Simulation summary

formula, space group, method, theoretical energy band gap [eV]
Sr3BPO3, P63/mmc, HISS, 3.28